DFT results

Task: estimate the r2SCAN+SOC result for the neutral V_Al defect (site 1 of 5) in tetragonal Ba₂ZnAl₇ (P4̄m2) (40-atom simulation cell, with respect to the elemental phases) (remark: doubtful: it includes the strain energy of another functional's geometry).
Answer: ΔEf 1.52 eV

Task: estimate the HSE06 hybrid DFT result for the (001) face of barite (barium sulfate) (10.7 Å thin film).
Answer: ionization potential 7.76 eV

Q: What does HSE06 hybrid DFT give for trigonal Ba₂NiF₆(0001) surface (P3̄m1) (9.0 Å thin film)?
A: The surface energy σ is 0.39 J m-2.

Q: What does HSE06 hybrid DFT give for tetragonal Mn₂ZrGe₂(100) surface (I4/mmm) (3.8 Å thin film)?
A: The net magnetic moment μ is 1.62 μ_B/atom.

Task: estimate the r2SCAN+D4 result for fluorite calcium fluoride(311) surface (9.8 Å thin film).
Answer: surface energy σ 1.15 J m-2
In the lab, CaF2 (Fm-3m) shows a surface energy of 0.45 J/m² (experimental).

Task: estimate the HSE06+D3(BJ) result for a two-dimensional structure of monoclinic TaMo₂Se₆ (Cm) (1-layer slab).
Answer: DOS within ~0.2 eV of EF 0.334 states/eV per atom

Q: What does DFT (PBEsol) give for the neutral Asᵢ defect in monoclinic InGa₅As₅Sb (Pm) (24-atom simulation cell, with respect to the elemental phases)?
A: The ΔEf is 2.63 eV.

Q: What does r2SCAN+SOC give for the (110) surface of Sc5Ru4Rh (P4/mmm) (4.5 Å film)?
A: The calculated band-gap energy is 0.00 eV.

Task: estimate the HSE06 hybrid DFT result for hexagonal Hf₃Ta₂Ge₃ (P6₃/mcm).
Answer: DOS within ~0.4 eV of EF 0.417 states/eV per atom

Task: estimate the DFT-LDA result for cubic Laves phase TiCo₂.
Answer: DOS within ~0.4 eV of EF 1.426 states/eV per atom

Task: estimate the optB88-vdW result for orthorhombic YMn₄Si₂ (Cmmm).
Answer: calculated band-gap energy 0.00 eV

Q: What does DFT (PBEsol) give for trigonal Ag₂IrF₆ (P3̄1m)?
A: The heat of formation is -1.22 eV/atom.

Task: estimate the r2SCAN meta-GGA result for monoclinic Cs₂CdAsH(010) surface (P2₁/m) (4.5 Å thin film).
Answer: electron affinity χ 1.33 eV

Task: estimate the MS1 result for the neutral V_Ca defect in cubic CaLaPt₄ (F4̄3m) (24-atom host supercell).
Answer: DOS within ~0.4 eV of EF 0.587 states/eV per atom

Q: What does GFN1-xTB (tight binding) give for the Au_Ti defect in corundum-type titanium(III) oxide (doped with 25% gold)?
A: The DOS within ~0.4 eV of EF is 0.866 states/eV per atom.

Task: estimate the r2SCAN+D3(BJ)-ATM result for tetragonal gallium tantalate(100) surface (I4₁md) (9.8 Å thin film).
Answer: electron affinity χ 5.32 eV